MoSnS<sub>2</sub>Se<sub>2</sub> (Cm) by DFT (LDA) (remark: doubtful: it includes the strain energy of another functional's geometry) => E<sub>f</sub> -0.41 eV atom⁻¹
ordered Ga<sub>0.75</sub>Al<sub>0.25</sub>P<sub>0.875</sub>As<sub>0.125</sub> (P3m1) by DFT-PBEsol => E<sub>f</sub> -0.42 eV atom⁻¹
HfSi<sub>2</sub>N<sub>4</sub> (R3m), lattice parameters set to GeSi<sub>2</sub>N<sub>4</sub> values by DFT-PBEsol => nearest-neighbor distance averaged over all atoms 1.811 angstrom, mean distance between the Hf site and its first-shell neighbors 1.995 angstrom
Ta<sub>2</sub>Hf (Fd-3m) by DFT-PBEsol (remark: without LO-TO splitting) => highest Γ-point phonon frequency 238 cm-1
3C-Ag by PBE+SOC => average DOS within approximately ±0.2 eV of the Fermi level 0.280 states/eV per atom, average Fermi velocity 13.90 10⁵ m/s
RePb<sub>2</sub>LiO<sub>6</sub> (Fm-3m) by rSCAN => atomic volume 12.4 Å³/atom
Zn<sub>2</sub>HgCd<sub>3</sub>Se<sub>6</sub> (P3m1), -0.75% (0001) biaxial strain by HSE06@PBE => calculated smallest direct gap 0.916 eV
Sc2S2Se (I-4m2) by DFT-PBE => directionally averaged hole effective mass (harmonic mean) 1.253 mₑ
RePbO<sub>3</sub> (P6<sub>3</sub>mc) by vdW-DF-C09 => average DOS within approximately ±0.2 eV of the Fermi level 0.439 states/eV per atom
HfSiO4 (R-3m) by optB86b-vdW => effective mass of electrons 0.85 mₑ
SnMg<sub>4</sub>Se<sub>4</sub>Te (R3m) by DFT-PBE => E<sub>f</sub> -0.98 eV atom⁻¹
TaVSe<sub>4</sub> (P-6m2), -1% (0001) biaxial strain by PBE+D3(BJ) => (0001) out-of-plane strain 0.459 %
Ir<sub>2</sub>NbWO<sub>8</sub> (Pmmm) by MACE-MPA-0 (machine-learned potential) (remark: without LO-TO splitting) => highest Γ-point phonon frequency 634 cm-1
ReMoS<sub>3</sub>Se (P3m1) by vdW-DF-C09 => average DOS within approximately ±0.2 eV of the Fermi level 0.561 states/eV per atom, spin polarization near E<sub>F</sub> 6.70 %, maximum local spin moment 0.236 μ_B
InAuLi<sub>2</sub> (F-43m), at 5 GPa by PET-OMAD-S (machine-learned potential) (remark: without LO-TO splitting) => highest Γ-point phonon frequency 390 cm-1
LuGaO3 (P63/mmc) by DFT-PBEsol => calculated smallest direct gap 2.949 eV